Compound & Space group & Method & Mean distance from the Cd site to its 6 nearest neighbours [Å] \\
\hline
Cd5 S2 Se4 Sn1 & C2/m & r2SCAN & 2.825 \\
Cd1 O8 P2 Ti1 & C2/m & r2SCAN & 2.371 \\
Cd2HgO3 & C2/m & r2SCAN & 2.373 \\
MgSn2CdTe4 & P2/m & r2SCAN & 3.058 \\
PbCdSe$_{2}$ (lead cadmium selenide) & C2/m & r2SCAN & 2.904 \\
SrCdSCl2 & P2/m & r²SCAN+rVV10 & 2.724 \\
Cd4SnSTe2Se2 & C2/m & r2SCAN & 2.935 \\
CdSn2HgSe4 & P2/m & PBEsol & 2.837 \\
Cd2HfZrN4 & P2/m & PBEsol & 2.447 \\